Calculated properties

B$_{4}$MoY in Cmmm | r2SCAN | density 5.96 g cm⁻³ | atomisation energy per atom 6.42 eV per atom | DOS(E$_{F}$) 0.046 per eV per atom
alpha-Ca$_{2}$O$_{4}$Si in P$\bar{3}$m1 | r2SCAN | density 3.16 g cm⁻³ | energy above the convex hull of competing phases 130 meV/atom | atomisation energy per atom 6.08 eV per atom [measured: density = 2.96 g/cm³ (α, 1773 K, X-ray powder diffraction)]